## IrCu (R-3m)
PET-OMAD-S (machine-learned potential) results
Hill shear modulus: 111.0 GPa
Hill Young's modulus E$_H$: 291.4 GPa
C$_{11}$: 471.6 GPa
C$_{12}$: 203.2 GPa
C$_{13}$: 146.9 GPa
C$_{33}$: 407.9 GPa

## TaAs (tantalum arsenide) (Immm, #71), in the unit cell of TaSi
DFT-PBEsol results
λ: 0.900
electron mean free path λ (300 K): 3.076 nm